- Zr5Zn (P4/mmm, no. 123): HSE06 hybrid DFT B_0 94 GPa
- Y5Sc3As4P4 (C2/m): PET-OMAD-S (machine-learned potential) B_0 90 GPa
- Nb4RuRhAl6 (P-3m1, no. 164): DFT (PBEsol) B_0 176 GPa
- calcium metatantalate (C2/m, no. 12): DFT (PBEsol) B_0 104 GPa
- CsSrTeF (P4/nmm): DFT-LDA B_0 35 GPa
- Sc5ZrRu6 (Immm, no. 71): PET-OMAD-S (machine-learned potential) B_0 146 GPa
- Hf5Mn4Ru (P4/mmm, no. 123): DFT (PBEsol) B_0 176 GPa
- YNp3H8 (Pm-3m, no. 221): DFT-LDA B_0 90 GPa
- MgZnPt6 (Fm-3m, no. 225): HSE06 hybrid DFT B_0 220 GPa
- La6C2N (C2/m, no. 12): DFT (PBEsol) B_0 40 GPa
- PtNiCu3 (Imm2): DFT (PBEsol) B_0 202 GPa
- PbCdBr2I2 (C2/m, no. 12): rVV10 B_0 19 GPa
- Ta12OsRu3 (I4/mmm): PET-OMat-S (machine-learned potential) B_0 223 GPa
- Hf4Pd2Ag3Au3 (I4mm, no. 107): MACE-MPA-0 (machine-learned potential) B_0 153 GPa
- MoRh2Zn (P4/mmm, no. 123): PET-OMAD-S (machine-learned potential) B_0 218 GPa
- HfZn3Ga3 (R-3m, no. 166): HSEsol B_0 90 GPa
- TiRh2Al3 (P4/mmm, no. 123): DFT (PBEsol) B_0 166 GPa
- In2B2As3Sb (Cm, no. 8): DFT (PBEsol) B_0 68 GPa
- CaIr4Zn8 (I4/mmm): PET-OMat-S (machine-learned potential) B_0 120 GPa
- Al3BAs4 (Cm, no. 8): GAM B_0 70 GPa
- CaMg2Ir (Cmcm, no. 63): DFT (PBEsol) B_0 57 GPa
- K5AuO2Te (P4/mmm): MACE-MPA-0 (machine-learned potential) B_0 23 GPa
- PbMnBr4 (P2/m, no. 10): rVV10 B_0 21 GPa
- Sc5In3C4S4 (Cm, no. 8): PET-OMat-S (machine-learned potential) B_0 115 GPa